Simulation summary

Compound, Method, Remark, Result
amorphous Ge32Sb16Se31Te21, r2SCAN with HSE06's shift, "a learned potential made the glass; this method failed a lab check: Tauc gap, between like materials", theoretical optical band gap (Tauc) 0.696 eV
GeTeSeS glass (atomic ratio Ge:Te:Se:S = 15:55:6:24), r2SCAN with HSE06's shift, "a learned potential made the glass; this method failed a lab check: Tauc gap, between like materials", theoretical optical band gap (Tauc) 0.888 eV
amorphous Si68Al32 oxynitride with 68% N, r2SCAN with HSE06's shift, a learned potential made the glass, theoretical optical band gap (Tauc) 4.734 eV; refractive index at a wavelength of 633 nm 1.895
amorphous Si40K27Al20Ge13 oxide, r2SCAN with HSE06's shift, a learned potential made the glass, theoretical optical band gap (Tauc) 5.551 eV; refractive index at a wavelength of 633 nm 1.520
GeSe glass (atomic ratio Ge:Se = 9:91), r2SCAN with HSE06's shift, "a learned potential made the glass; this method failed a lab check: Tauc gap, between like materials", theoretical optical band gap (Tauc) 1.557 eV
Ta22Zr6.2Si1.5O70.3 glass, r2SCAN with HSE06's shift, a learned potential made the glass, theoretical optical band gap (Tauc) 4.716 eV; refractive index at a wavelength of 633 nm 2.064
B20.1Y11.7Mg4.8Ti3.6O59.8 glass, r2SCAN with HSE06's shift, a learned potential made the glass, theoretical optical band gap (Tauc) 4.758 eV; refractive index at a wavelength of 633 nm 1.782
Si19.5Al12.5Li7O61.1 glass, r2SCAN with HSE06's shift, a learned potential made the glass, theoretical optical band gap (Tauc) 6.542 eV; refractive index at a wavelength of 633 nm 1.511
amorphous Hf61Sc39 oxide, r2SCAN with HSE06's shift, a learned potential made the glass, theoretical optical band gap (Tauc) 5.493 eV; refractive index at a wavelength of 633 nm 2.094
SiTeSe glass (atomic ratio Si:Te:Se = 38:37:25), r2SCAN with HSE06's shift, "a learned potential made the glass; this method failed a lab check: Tauc gap, between like materials", theoretical optical band gap (Tauc) 1.620 eV
Si21.4Al10.5Ge3.2O64.9 glass, r2SCAN with HSE06's shift, a learned potential made the glass, theoretical optical band gap (Tauc) 5.687 eV; refractive index at a wavelength of 633 nm 1.535
Al19.9Ba10Si7.1Ca4.6O58.5 glass, r2SCAN with HSE06's shift, a learned potential made the glass, theoretical optical band gap (Tauc) 5.678 eV; refractive index at a wavelength of 633 nm 1.668
GeSiSbTe glass (atomic ratio Ge:Si:Sb:Te = 22:25:22:31), r2SCAN with HSE06's shift, "a learned potential made the glass; this method failed a lab check: Tauc gap, between like materials", theoretical optical band gap (Tauc) 0.503 eV
amorphous Al71Na29 oxide, r2SCAN with HSE06's shift, a learned potential made the glass, theoretical optical band gap (Tauc) 5.061 eV; refractive index at a wavelength of 633 nm 1.587
GeTeSeS glass (atomic ratio Ge:Te:Se:S = 24:6:63:7), r2SCAN with HSE06's shift, "a learned potential made the glass; this method failed a lab check: Tauc gap, between like materials", theoretical optical band gap (Tauc) 1.622 eV
amorphous Si92Zr8 oxide, r2SCAN with HSE06's shift, a learned potential made the glass, theoretical optical band gap (Tauc) 6.617 eV; refractive index at a wavelength of 633 nm 1.518
Sn19.4Zn14.9W3O62.7 glass, r2SCAN with HSE06's shift, a learned potential made the glass, theoretical optical band gap (Tauc) 2.703 eV; refractive index at a wavelength of 633 nm 2.084
SbTe glass, r2SCAN with HSE06's shift, "a learned potential made the glass; this method failed a lab check: Tauc gap, between like materials", theoretical optical band gap (Tauc) 0.591 eV
Si22.5B9.1Na6.5O61.9 glass, r2SCAN with HSE06's shift, a learned potential made the glass, theoretical optical band gap (Tauc) 6.975 eV; refractive index at a wavelength of 633 nm 1.480
Ti27.7Si3Nb2.3O67.1 glass, r2SCAN with HSE06's shift, a learned potential made the glass, theoretical optical band gap (Tauc) 3.957 eV; refractive index at a wavelength of 633 nm 2.348
Al29.6Hf5.2Mg5.2O60 glass, r2SCAN with HSE06's shift, a learned potential made the glass, theoretical optical band gap (Tauc) 5.912 eV; refractive index at a wavelength of 633 nm 1.747
La24.1Y18.9O42.2N14.8 glass, r2SCAN with HSE06's shift, a learned potential made the glass, theoretical optical band gap (Tauc) 3.085 eV; refractive index at a wavelength of 633 nm 2.265
Ti16.3Ge13Si4O66.7 glass, r2SCAN with HSE06's shift, a learned potential made the glass, theoretical optical band gap (Tauc) 4.606 eV; refractive index at a wavelength of 633 nm 1.899
AgGeSbTe glass (atomic ratio Ag:Ge:Sb:Te = 15:14:23:48), r2SCAN with HSE06's shift, "a learned potential made the glass; this method failed a lab check: Tauc gap, between like materials", theoretical optical band gap (Tauc) 0.443 eV
amorphous Sn59Mg21Si20 oxide, r2SCAN with HSE06's shift, a learned potential made the glass, theoretical optical band gap (Tauc) 3.110 eV; refractive index at a wavelength of 633 nm 1.884
Al18.7Si9Zr5.2Hf4.5O57N5.6 glass, r2SCAN with HSE06's shift, a learned potential made the glass, theoretical optical band gap (Tauc) 4.822 eV; refractive index at a wavelength of 633 nm 1.794
Si18.1Al8.1B7.8Zn3O63 glass, r2SCAN with HSE06's shift, a learned potential made the glass, theoretical optical band gap (Tauc) 6.253 eV; refractive index at a wavelength of 633 nm 1.538
Hf26.7Al10Zr3.2O31.3N28.9 glass, r2SCAN with HSE06's shift, a learned potential made the glass, theoretical optical band gap (Tauc) 3.360 eV; refractive index at a wavelength of 633 nm 2.357
Si23.6Al15.7O40.7N20 glass, r2SCAN with HSE06's shift, a learned potential made the glass, theoretical optical band gap (Tauc) 5.443 eV; refractive index at a wavelength of 633 nm 1.739
GeSbTeSe glass (atomic ratio Ge:Sb:Te:Se = 31:23:30:16), r2SCAN with HSE06's shift, "a learned potential made the glass; this method failed a lab check: Tauc gap, between like materials", theoretical optical band gap (Tauc) 0.444 eV
Zr23.8Al6.5Ti4.1O65.6 glass, r2SCAN with HSE06's shift, a learned potential made the glass, theoretical optical band gap (Tauc) 4.433 eV; refractive index at a wavelength of 633 nm 2.137
Si29Al5Y4.6O38.6N22.7 glass, r2SCAN with HSE06's shift, a learned potential made the glass, theoretical optical band gap (Tauc) 5.037 eV; refractive index at a wavelength of 633 nm 1.786